DFT results

monolayer MoSe2/Zn(10-10) by r²SCAN+rVV10 -> vacuum-level shift ΔE_vac upon sheet adsorption 0.122 eV
Ru(0001) on HfGeO4(001) (scheelite structure) by r²SCAN+rVV10 -> interfacial spacing d 1.49 Å
Fm-3m MnSe(100)/Fm-3m MgSe(100) by r²SCAN+rVV10 with HSE06 band edges -> valence band offset ΔEv (positive if lower in MgSe) 0.902 eV, conduction band offset ΔEc (positive if lower in MgSe) 0.563 eV
P-6m2 GaSe(0001) on P-3m1 HfSe2(0001) by r²SCAN+rVV10 -> work of separation (WoS) 0.291 J/m², shortest interatomic distance across the interface 3.81 Å, interfacial dipole shift -0.0313 eV
Fm-3m Rh2P(100) contact to Fm-3m NaCl(100) by r²SCAN+rVV10 with HSE06 band edges (remark: this method failed a lab check: a barrier's change between two metals on one substrate) -> Schottky barrier height for electrons 1.61 eV, Schottky barrier height for holes 5.07 eV
P6_3/mmc Ru(0001) deposited on P6_3/mmc Tm(0001) by r²SCAN+rVV10 -> work of separation (WoS) 4.37 J/m², shortest interatomic distance across the interface 2.54 Å, work function difference (Ru minus Tm) 1.74 eV
F-43m LiAlGe(110) deposited on F-43m SiC(110) by r²SCAN+rVV10 -> work of separation (WoS) 2.41 J/m², shortest interatomic distance across the interface 2.06 Å, interfacial dipole shift -0.702 eV
Fm-3m Ag(111) on Fm-3m Na2Te(111) by r²SCAN+rVV10 -> shortest interatomic distance across the interface 2.95 Å, interfacial dipole shift 1.97 eV
Fm-3m Ir(100) contact to C2/m Ga2O3(100) by r²SCAN+rVV10 with HSE06 band edges (remark: this method failed a lab check: a barrier's change between two metals on one substrate) -> Schottky barrier height for electrons 0.779 eV, Schottky barrier height for holes 3.39 eV [measured: Ir on Ga2O3 (β): Schottky barrier for electrons 1.29 eV (n-type, e-beam evaporated contact, ideality factor 1.45, I-V)]
Fm-3m PbTe(111) deposited on P-3m1 La2O2S(0001) by r²SCAN+rVV10 -> work of separation (WoS) 0.327 J/m², shortest interatomic distance across the interface 2.53 Å, interfacial dipole shift 0.545 eV
Fm-3m Au(100) contact to P-4m2 InGaP2(001) [zincblende (100)], coincidence cell 4 by r²SCAN+rVV10 with HSE06 band edges (remark: this method failed a lab check: a barrier's change between two metals on one substrate) -> Schottky barrier height for electrons 1.12 eV, Schottky barrier height for holes 0.659 eV
Fm-3m Pt(100) on Pnma CaSnO3(010) by r²SCAN+rVV10 -> shortest interatomic distance across the interface 2.11 Å, interfacial dipole shift 0.685 eV
In0.625Al0.25Ga0.125As/In0.5Al0.5As0.25P0.75 on InP(001) by HSE06 with spin–orbit coupling -> conduction band offset ΔEc (positive if lower in In0.625Al0.25Ga0.125As) 0.523 eV, valence band offset ΔEv (positive if lower in In0.5Al0.5As0.25P0.75) 0.382 eV, computed band gap Eg of In0.625Al0.25Ga0.125As 0.924 eV, computed band gap Eg of In0.5Al0.5As0.25P0.75 1.83 eV
Fm-3m MgO(100)/F-43m ScNiSb(100), coincidence cell 2 by r²SCAN+rVV10 with HSE06 band edges -> valence band offset ΔEv (positive if lower in ScNiSb) -3.42 eV, conduction band offset ΔEc (positive if lower in ScNiSb) 2.91 eV
Fm-3m Ni(111) on R-3c InF3(0001) by r²SCAN+rVV10 -> shortest interatomic distance across the interface 1.99 Å, interfacial dipole shift -0.995 eV
bilayer with ZrSe2 on top of Mo0.5W0.5Te2 by r²SCAN+rVV10 with HSE06 band edges (remark: unreliable, as it has next to no gap) -> conduction band offset ΔEc (positive if lower in Mo0.5W0.5Te2) -1.13 eV
Pm-3n W(110) deposited on Amm2 KNbO3(010) by r²SCAN+rVV10 (remark: this method failed a lab check: work of separation) -> work of separation (WoS) 1.78 J/m²
La3Pt/ZrO2 interface by DFT-r2SCAN (remark: a learned potential made the glass) -> workfunction of the detached gate metal 2.71 eV
ZnCdSe (Zn content 43.75%)/HgCdS (Hg content 56.25%) heterostructure, strained to InP (001) by HSE06 with spin–orbit coupling -> conduction band offset ΔEc (positive if lower in Zn0.4375Cd0.5625Se) -0.793 eV, valence band offset ΔEv (positive if lower in Hg0.5625Cd0.4375S) 0.153 eV, computed band gap Eg of Zn0.4375Cd0.5625Se 1.68 eV, computed band gap Eg of Hg0.5625Cd0.4375S 1.04 eV
In0.9375Ga0.0625As/In0.5Al0.5As on In0.875Al0.125As(001) by HSE06 with spin–orbit coupling -> conduction band offset ΔEc (positive if lower in In0.9375Ga0.0625As) 0.641 eV, valence band offset ΔEv (positive if lower in In0.5Al0.5As) 0.176 eV, computed band gap Eg of In0.9375Ga0.0625As 0.322 eV, computed band gap Eg of In0.5Al0.5As 1.14 eV
InGaAs (In content 56.25%)/In0.4375Al0.5625As0.5P0.5 heterostructure, strained to InP (001) by HSE06 with spin–orbit coupling -> conduction band offset ΔEc (positive if lower in In0.5625Ga0.4375As) 0.729 eV, valence band offset ΔEv (positive if lower in In0.4375Al0.5625As0.5P0.5) 0.421 eV, computed band gap Eg of In0.5625Ga0.4375As 0.601 eV, computed band gap Eg of In0.4375Al0.5625As0.5P0.5 1.75 eV
R-3m Bi(01-12) contact to P2_1/c HfO2(11-1) by r²SCAN+rVV10 with HSE06 band edges (remark: this method failed a lab check: a barrier's change between two metals on one substrate) -> Schottky barrier height for electrons 1.81 eV, Schottky barrier height for holes 3.85 eV
trigonal AcGa5HfLa4O18Sr (P3) by DFT-HSE06 -> computed Eg 5.59 eV
In0.375Ga0.625As0.875Sb0.125/Al0.5625Ga0.4375As0.375Sb0.625 heterostructure, strained to InP (001) by HSE06 with spin–orbit coupling -> conduction band offset ΔEc (positive if lower in In0.375Ga0.625As0.875Sb0.125) 0.983 eV, valence band offset ΔEv (positive if lower in Al0.5625Ga0.4375As0.375Sb0.625) -0.115 eV, computed band gap Eg of In0.375Ga0.625As0.875Sb0.125 0.502 eV, computed band gap Eg of Al0.5625Ga0.4375As0.375Sb0.625 1.37 eV
R-3m RbLuO2(10-14)/R-3m RbYS2(10-14) by r²SCAN+rVV10 with HSE06 band edges -> valence band offset ΔEv (positive if lower in RbYS2) -0.419 eV, conduction band offset ΔEc (positive if lower in RbYS2) 1.53 eV
Fm-3m Pt(100) on Fm-3m NaI(100) by r²SCAN+rVV10 (remark: this method failed a lab check: work of separation) -> work of separation (WoS) 0.898 J/m²
I-42d CuGaSe2(110) deposited on Pnma CaSnO3(100) by r²SCAN+rVV10 -> work of separation (WoS) 1.18 J/m², shortest interatomic distance across the interface 1.90 Å, interfacial dipole shift 0.770 eV
Fm-3m NaBr(100) deposited on P-62m SrP(10-10) by r²SCAN+rVV10 -> work of separation (WoS) 0.599 J/m², shortest interatomic distance across the interface 2.74 Å, interfacial dipole shift -0.426 eV
Pm-3m BaZrO3(110)/F-43m GaAs(110) by r²SCAN+rVV10 with HSE06 band edges -> valence band offset ΔEv (positive if lower in GaAs) -3.31 eV, conduction band offset ΔEc (positive if lower in GaAs) 0.0609 eV
hexagonal Nb2PS (P-6m2), partner: Al(001) by DFT-r2SCAN -> work of adhesion at the interface with Al(001) calculated with the r2SCAN functional 3.74 J/m², r2SCAN wetting ratio with Al(001) 1.74
Fm-3m LiCl(100) deposited on Pnma CsPbBr3(010) by r²SCAN+rVV10 -> work of separation (WoS) 0.299 J/m², shortest interatomic distance across the interface 2.74 Å, interfacial dipole shift -0.162 eV
F-43m GaSb(110) on F-43m NbFeSb(110) by r²SCAN+rVV10 with HSE06 band edges -> valence band offset ΔEv (positive if lower in NbFeSb) 0.106 eV, conduction band offset ΔEc (positive if lower in NbFeSb) -0.536 eV